DFT results

Crystal, Symmetry, Case, Method, Remark, Formation enthalpy [eV per atom]
ZnCd2Se3, #44, -, DFT (LDA), doubtful: it includes the strain energy of another functional's geometry, -0.6
VSe2H, #160, "nanosheet, 1-layer", rVV10, -, -0.4
Bi5Pb2Ba4, #10, -, SG4, doubtful: it includes the strain energy of another functional's geometry, -0.6
Mn2Li14O9, #147, -, N12, doubtful: it includes the strain energy of another functional's geometry, -1.6
Sn3TiS5Se3, #6, -, HSE06+D3(BJ), -, -0.7
Ni15PtCo4, #123, -, hybrid DFT (HSE06), doubtful: it includes the strain energy of another functional's geometry, -0.1
Ni2LaAsN, #63, -, DFT-PBEsol, -, -0.8
Hf6PtP2, P-62m, -, DFT-PBEsol, -, -0.9